First-principles data

formula & space group & method & reflection dip wavelength λ_dip [nm] & reflectance at the dip minimum [%] \\
\hline
PtRh5Te8 & F-43m, No. 216 & r2SCAN & 460 & 44 \\
PS5Sc6 & C2/m, No. 12 & r2SCAN & 460 & 5 \\